With DFT (LDA), we obtain for Hf2ZrTiS4Se4 [P1, no. 1] (remark: doubtful: it includes the strain energy of another functional's geometry) an energy relative to the composition-weighted average of HfZrS2Se2 and HfTiS2Se2 in their Cm forms of 5.255 meV/atom.